monoclinic SnO2 (tin dioxide) (C2, monoclinic), biaxially strained by -1% in the (001) plane | DFT (PBEsol) | unit cell dimension a 8.610 Å | lattice constant b 13.99 Å | unit-cell parameter c 5.788 Å | calculated density 3.129 g cm⁻³ | average nearest-neighbor distance 1.948 Å | min. O–1NN distance 1.939 Å; vs experiment: unstrained SnO2 (P42/mnm): density 6.95 g/cm³ (298 K)